clean NiAl(110) vs. a-SiO2 with 4.1 OH/nm², initial uptake of HfCl4 with no inhibitor, under 10 Pa of precursor; transition-state theory on optB88-vdW//r2SCAN+rVV10 (no better than guessing on published processes) (remark: r2SCAN+rVV10 missed its lab check on sticking probabilities; first steps on ideal surfaces, not a film's selectivity; one patch of a glass that a learned potential made; the limits are for a further step that takes 1 s or no time; the slab has a lower form; this approach missed its lab check on selectivity; uptake on NiAl(110) may be too high); lower limit of the base-10 logarithm of the rate of uptake on NiAl(110) relative to that on SiO2 at 150 °C -5.5; lower limit of the base-10 logarithm of the rate of uptake on NiAl(110) relative to that on SiO2 at 250 °C -7.6; lower limit of the base-10 logarithm of the rate of uptake on NiAl(110) relative to that on SiO2 at 350 °C -8.9; upper limit of the base-10 logarithm of the uptake rate on NiAl(110) relative to SiO2 at 150 °C 0.0; upper limit of the base-10 logarithm of the uptake rate on NiAl(110) relative to SiO2 at 250 °C 0.0; upper limit of the base-10 logarithm of the uptake rate on NiAl(110) relative to SiO2 at 350 °C 0.1